Calculated properties

| compound | case | functional | remark | principal component of A(¹⁴N) with the smallest absolute value [MHz] | ¹⁴N principal hyperfine coupling constant (middle by magnitude) [MHz] | ¹⁴N HFC tensor principal value of greatest magnitude [MHz] | core spin-polarisation contribution to the ¹⁴N Fermi contact term [MHz] |
|---|---|---|---|---|---|---|---|
| 4H-SiC | nitrogen incorporated on the carbon sublattice paired with fluorine incorporated on the carbon sublattice (N<sub>C</sub>–F<sub>C</sub>), 4H polytype, charge +1, spin 1/2, on the hexagonal site of C and the quasi-cubic site of C, about C1 symmetry, nucleus: N with 4 Si at 1.83 to 1.94 Å, part of the defect, 3.95 Å from the atom with the most spin | DFT-HSE06 | this charge is never the stable one | -0.07 | 0.10 | 0.29 | -0.09 |
| GaN | nitrogen vacancy defect paired with magnesium incorporated on the gallium sublattice (Vac<sub>N</sub>–Mg<sub>Ga</sub>), charge +1, spin 1/2, about Cs symmetry, nucleus: N with 4 Ga at 1.90 to 1.97 Å, 1.9 Å from the atom with the most spin, mean of 2 alike | DFT-HSE06 | this charge is never the stable one | 3.78 | 3.83 | 8.63 | -1.45 |